DFT results

DFT-r2SCAN predicts that orthorhombic SnMgCa (Pnma) has a root-mean-square displacement of calcium atoms along a at 298 K of 0.105 Å, a square root of the b-axis mean-square displacement of Ca at 298 K of 0.109 Å, a Ca c-axis RMS displacement at 298 K of 0.109 Å, a root-mean-square displacement of magnesium atoms along a at 298 K of 0.115 Å, a square root of the b-axis mean-square displacement of Mg at 298 K of 0.104 Å and a Mg c-axis RMS displacement at 298 K of 0.103 Å.
r2SCAN+rVV10 predicts that rhombohedral gallium monotelluride (R3m) has a Ga c-axis RMS displacement at 298 K of 0.129 Å, a square root of the mean-square displacement (MSD) of Ga along an axis normal to c at 298 K of 0.114 Å, a Te c-axis RMS displacement at 298 K of 0.127 Å and a square root of the mean-square displacement (MSD) of Te along an axis normal to c at 298 K of 0.106 Å.
DFT-r2SCAN predicts that LaSc3S6 (P21/m) has a root-mean-square displacement of lanthanum atoms along a at 298 K of 0.083 Å, a square root of the b-axis mean-square displacement of La at 298 K of 0.069 Å, a La c-axis RMS displacement at 298 K of 0.080 Å, a root-mean-square displacement of scandium atoms along a at 298 K of 0.092 Å, a square root of the b-axis mean-square displacement of Sc at 298 K of 0.085 Å and a Sc c-axis RMS displacement at 298 K of 0.089 Å.
DFT-r2SCAN gives trigonal CuYSeS (P3m1) an Y c-axis RMS displacement at 298 K of 0.104 Å, a square root of the mean-square displacement (MSD) of Y along an axis normal to c at 298 K of 0.085 Å, a Cu c-axis RMS displacement at 298 K of 0.108 Å, a square root of the mean-square displacement (MSD) of Cu along an axis normal to c at 298 K of 0.129 Å, a Se c-axis RMS displacement at 298 K of 0.091 Å and a square root of the mean-square displacement (MSD) of Se along an axis normal to c at 298 K of 0.086 Å.